Ga4PAs2Sb in I-42m, on the lattice of Al4PAs2Sb; HSE; calculated band gap 1.22 eV
orthorhombic TiRuC in Pmn2_1; HSE; calculated band gap 0.00 eV
tetragonal Li2MnSnSe4 in I-4, (001)-plane biaxial strain: -1.5%; HSE; calculated band gap 2.56 eV [measured: unstrained Li2MnSnSe4 (orthorhombic): band gap 2.03 eV]
trigonal SrMg2Sb2 in P-3m1; HSE; calculated band gap 1.48 eV
CaAl2Te4 in I422; B1WC; calculated band gap 2.20 eV
orthorhombic ScAgSiSn in Pmmm; WC; calculated band gap 0.00 eV
tetragonal SO2 in P4_2/mbc; HSE06+D3(BJ); calculated band gap 5.92 eV
triclinic ordered Mg0.5Cd0.5SiSb1.5P0.5 in P1; GGA-PBEsol; calculated band gap 0.73 eV
orthorhombic ordered GaP0.2As0.8 in Imm2, keeping the In5PAs4 lattice; r²SCAN; calculated band gap 0.00 eV [measured: GaP0.2As0.8 (alloy, F-43m): band gap 1.67 eV (polycrystal, 1e+17 carriers per cm³, 300 K, direct, electroreflectance)]
orthorhombic ordered Ba0.5Sr0.5Zn2 in Imm2; WC; calculated band gap 0.00 eV
cubic LiZrIrSn in F-43m; vdW-DF-cx; calculated band gap 1.52 eV
rhombohedral CsBiSTe in R3m; DD-PBE0; calculated band gap 1.92 eV